Computed values

When tetragonal ReFePdNi<sub>5</sub> (P4/mmm) is calculated with MACE-MPA-0 (machine-learned potential), the single-crystal elastic constant C44 is 115.4 GPa, the ν (Hill average) is 0.307, the longitudinal sound velocity v<sub>l</sub> (polycrystalline) is 5.449 km s⁻¹, the shear sound speed (polycrystalline) is 2.877 km s⁻¹ and the elastic Debye temperature θ<sub>D</sub> is 416.1 K.
We ran PET-MAD-S 1.6 (machine-learned potential) on rhombohedral Ta<sub>2</sub>CAl (R-3m) and found that its single-crystal elastic constant C44 is 106.0 GPa, its ν (Hill average) is 0.232, its longitudinal sound velocity v<sub>l</sub> (polycrystalline) is 5.034 km s⁻¹, its shear sound speed (polycrystalline) is 2.973 km s⁻¹ and its elastic Debye temperature θ<sub>D</sub> is 403.8 K. Experiment gives Ta2CAl (211 MAX phase, P63/mmc) a Poisson's ratio of 0.2, a longitudinal speed of sound of 5350 m/s, a transverse speed of sound of 3250 m/s, or 3.25 km/s and a Debye temperature of 326 K (calorimetric).